DFT results

PBE0@PBE predicts that the (11-20) surface plane of NaYS2 (sodium yttrium sulfide) [R-3m] (6.0 Å film) has an ionization potential (IP) of 5.6 eV.
DFT-r2SCAN gives GaAl3Sb2As2 [Pm] a lattice parameter a of 6.878 angstrom, a cell length b of 4.180 angstrom and a c of 7.229 angstrom.
DFT-PBE gives MoC (molybdenum monocarbide) [F-43m] a lattice parameter a of 4.686 angstrom, a density of 6.969 g/cm³, a mean NN distance of 2.029 angstrom and an average distance between Mo and its 4 nearest neighbours of 2.029 angstrom. In the lab, MoC (γ, hexagonal, P-6m2) shows a density of 8.65 g/cm³.
MACE-MPA-0 (machine-learned potential) predicts that SiGe [C2/c] has a volume of 22 Å3/atom.
DFT (LDA) gives the (001) surface plane of rock-salt lead sulphide (11.8 Å film) an electron affinity (EA) of 3.4 eV. When PbS (Fm-3m) is measured, the electron affinity is 4.6 eV (300 K).
r2SCAN+rVV10 predicts that a 2D sheet of GaAlO3 [R3m] (2 layers) (remark: doubtful) has a work function of 4.2 eV.
DFT (LDA) gives the (010) surface plane of Ga3Al3As3Bi2Sb [Cm] (12.8 Å film) an electron affinity (EA) of 4.1 eV.
DFT-PBEsol predicts that a vanadium-on-Ti substitution in cubic perovskite strontium titanium oxide (1 in 8) (remark: doubtful) has a total spin magnetic moment of the cell of 0.333 Bohr magnetons and a highest spin magnetic moment among all atomic sites of 0.266 Bohr magnetons.
DFT-PBE gives Au2SbAsO8 [C2] a density of 5.598 g/cm³, a mean NN distance of 1.866 angstrom, a lattice parameter a of 8.245 angstrom, a cell length b of 6.965 angstrom, a c of 7.469 angstrom and a β angle of the conventional unit cell of 96.36 °.
RPBE+D3 predicts that SrSnP [P4/nmm] (remark: doubtful: it includes the strain energy of another functional's geometry) has an E_f of -0.8 eV atom⁻¹.
DFT-PBEsol gives a Mg-on-Ca substitution (Mg(Ca)) in CaNiH3 [R-3m] (1 in 7) a substitution energy of 1.5 eV.
DFT-r2SCAN predicts that an Ag-on-Mg substitution (Ag(Mg)) (site 1 of 2) in MgS (magnesium monosulfide) [P6_3mc] (1 in 16) has a lattice parameter a of 4.008 angstrom, a c of 13.08 angstrom, an average nearest-neighbor distance at the 4-coordinate dopant site of 2.525 angstrom and a change in average atomic volume of 0.300 %.
GFN1-xTB (tight binding) gives Ge3C [P-3m1] an average DOS within approximately ±0.4 eV of the Fermi level of 0.107 states/eV per atom.
DFT-PBE predicts that the (11-20) surface plane of AlNb2 [P6_3/mmc] (9.3 Å film) (remark: doubtful: it includes the strain energy of another functional's geometry) has a surface formation energy of 2.1 J/m^2.
vdW-DF2 gives the (110) surface plane of chalcopyrite lithium selenogallate (10.4 Å film) (remark: doubtful: it includes the strain energy of another functional's geometry) a surface formation energy of 0.5 J/m^2.
DFT-r2SCAN predicts that SnSi2C3 [Cmc2_1] has a bulk modulus of 196 GPa.